{"compound": "rhombohedral IrTe6I3", "space_group": "R-3c", "method": "r²SCAN+rVV10", "me* in the ab plane [m_0]": 0.46, "electron effective mass along c [m_0]": 0.17}
{"compound": "LaCu3Se3", "space_group": "R-3", "method": "r2SCAN meta-GGA", "C11 [GPa]": 111, "C12 [GPa]": 41.3, "C13 [GPa]": 38.7, "C33 [GPa]": 120, "C44 [GPa]": 7.1, "C14 [GPa]": 0.3}